First-principles data

With HSE06, we obtain for C₇H₉Cl₄Hg₂NO (100) (space group P1̄) (outermost layer H₂Cl, subsurface CCl, H, C, C, N and Hg₂C₃H₃, from the bulk band edges) an ionization energy of 7.73 eV. Calculations on the (001) surface of MnGa2Se4 (space group P-42m) (ending in half a plane of Mn over 2 Se, from the bulk band edges) with r²SCAN+rVV10 yield an ionization energy of 6.12 eV. Calculations on BaH₂TeO₂F₄ (010) (space group Pmn2₁) (outermost layer 2 O, subsurface 2 H, from the bulk band edges) with HSE06 yield an ionization energy of 7.79 eV. With HSE06, we obtain for CaAlSiH (101̄0) (space group P3m1) (outermost layer AlH, subsurface Si, from the bulk band edges) an ionization energy of 5.57 eV. With r2SCAN, we obtain for the (100) surface of sodium nickel hydride (Na₃NiH₅) (space group Cmcm) (outermost layer NaH, subsurface NaNiH₃, from the bulk band edges) an ionization energy of 1.82 eV. With r²SCAN+U, we obtain for Co₂P₂O₇ (001) (space group P1̄) (outermost layer 2 O, subsurface Co, from the bulk band edges) an ionization energy of 7.42 eV. With HSE06, we obtain for Sn₂H₃CPO₃Cl₂ (001) (space group P1̄) (outermost layer Cl, subsurface Sn, from the bulk band edges) an ionization energy of 7.68 eV. Calculations on the (001) surface of barium strontium molybdenum oxide (Ba₃SrMo₄O₁₆) (space group P1) (outermost layer Ba, subsurface O, from the bulk band edges) with r2SCAN yield an ionization energy of 5.81 eV. Calculations on the (010) surface of BaZnGeSe4 (space group Ama2) (ending in Se over GeSe2 (out of ZnGeSe2), Zn (out of ZnGeSe2), Se and 2 Ba, from the bulk band edges) with r²SCAN+rVV10 yield an ionization energy of 7.50 eV. Calculations on the (001) surface of barium nickel fluoride (Ba₂NiF₆) (space group I4/mmm) (outermost layer NiF₂, subsurface F, from the bulk band edges) with r²SCAN+U yield an ionization energy of 6.57 eV. With r²SCAN+U+rVV10, we obtain for beta-Ni(OH)₂ (011̄3) (outermost layer 0.5 H (out of NiH₂), subsurface half a layer of O, Ni₀.₅H₀.₅ (out of NiH₂), half a layer of O, half a layer of O, Ni₀.₅H₁.₅ (out of NiH₂), half a layer of O, O, NiH₁.₅ (out of NiH₂) and O, from the bulk band edges) an ionization energy of 4.37 eV. Calculations on Ag₂B₂SeS₃ (201̄) (space group C2) (outermost layer half a layer of Se, subsurface B, from the bulk band edges) with r2SCAN yield an ionization energy of 5.77 eV. With HSE06, we obtain for triclinic RbNbO₃ (010) (outermost layer half a layer of Rb, subsurface O, from the bulk band edges) an ionization energy of 4.69 eV. Calculations on wurtzite-derived Mg₂SbN₃ (100) (outermost layer Mg, subsurface N, from the bulk band edges) with r2SCAN yield an ionization energy of 5.02 eV. With r2SCAN, we obtain for the (110) surface of lutetium copper oxide (LuCu₂O₄) (space group I4₁/a) (outermost layer O, subsurface 2 Cu, from the bulk band edges) an ionization energy of 5.82 eV. With HSE06, we obtain for the (100) surface of Cu4Mo5O17 (space group P-1) (ending in half a plane of O over O, half a plane of O and O, from the bulk band edges) an ionization energy of 6.42 eV. Calculations on K₄(H₆TeO₆)(P₄O₁₂)·2H₂O (112̄) (space group C2/c) (outermost layer H (out of H₂O₃), subsurface O (out of K₂HO₂), O, H, K₂HO (out of K₂HO₂), KO₂P, HO₃ (out of H₂O₃) and P, from the bulk band edges) with r2SCAN yield an ionization energy of 6.92 eV. With HSE06, we obtain for the (103) surface of strontium scandium oxide (Sr₃Sc₂O₆) (space group I4/mmm) (outermost layer Sr, subsurface 2 O, from the bulk band edges) an ionization energy of 4.11 eV. Calculations on the (101) surface of Al2SbAs (space group I-42d) (ending in half a plane of Sb over Al, from the bulk band edges) with r²SCAN+rVV10 yield an ionization energy of 5.08 eV. Calculations on the (111) surface of Sr2CoTaO6 (space group Fm-3m) (ending in half a plane of Co over SrO3, from the bulk band edges) with HSE06 yield an ionization energy of 5.88 eV. Calculations on C₁₄H₂₀CuN₄O₁₂Zn (100) (space group P1̄) (outermost layer O, subsurface H and HO, from the bulk band edges) with HSE06 yield an ionization energy of 6.29 eV. With r²SCAN+rVV10, we obtain for (H₃O)₂ZrF₆ (001) (space group C2/c) (outermost layer H, subsurface F (out of HF), half a layer of O, H (out of HF) and H, from the bulk band edges) an ionization energy of 9.68 eV. With HSE06, we obtain for CuTi₂O₂(PO₄)₂ (100) (space group P2₁/c) (outermost layer half a layer of Cu, subsurface O, from the bulk band edges) an ionization energy of 9.22 eV. Calculations on the (31-42) surface of Ba3In(BO3)3 (space group R-3) (ending in Ba (out of Ba3B3O3) over O, half a plane of O, half a plane of O, Ba2B3O3 (out of Ba3B3O3) and 3 O, from the bulk band edges) with HSE06 yield an ionization energy of 6.11 eV. With HSE06, we obtain for the (111) surface of indium gallium oxide (In₃GaO₆) (space group Ia3̄) (outermost layer 3 O, subsurface 3 O and 6 O, from the bulk band edges) an ionization energy of 7.52 eV. Calculations on the (001) surface of Co2(SeO3)F2 (space group Pnma) (ending in Se over 2 O (out of O2F2), 2 F (out of O2F2), O and 4 Co, from the bulk band edges) with HSE06 yield an ionization energy of 7.26 eV. Calculations on the (110) surface of nickel gallium oxide (NiGa₂O₄) (space group P4₁22) (outermost layer half a layer of Ga, subsurface NiGaO₄, Ga, NiGaO₄, Ga, NiGaO₄ and Ga, from the bulk band edges) with HSE06 yield an ionization energy of 6.81 eV. With HSE06, we obtain for the (112̄0) surface of potassium cadmium oxide (K₆CdO₄) (space group P6₃mc) (outermost layer K (out of KO), subsurface O (out of KO) and K, from the bulk band edges) an ionization energy of 2.61 eV. Calculations on the (001) surface of bismuth copper palladium sulfide (BiCuPdS₃) (space group P2₁2₁2₁) (outermost layer Cu, subsurface 2 S, from the bulk band edges) with HSE06 yield an ionization energy of 5.72 eV. Calculations on Hg₂SnSiP₄ (101) (space group I4̄) (outermost layer half a layer of P, subsurface Hg, P and Sn, from the bulk band edges) with HSE06 yield an ionization energy of 5.03 eV. Calculations on the (01-1) surface of SrV4O10 (space group P-1) (ending in O (out of VO) over V (out of VO) and O, from the bulk band edges) with r²SCAN+U yield an ionization energy of 5.59 eV. With r2SCAN, we obtain for the (111) surface of SnGeF6 (space group Fm-3m) (ending in half a plane of Sn over 3 F, from the bulk band edges) an ionization energy of 7.25 eV.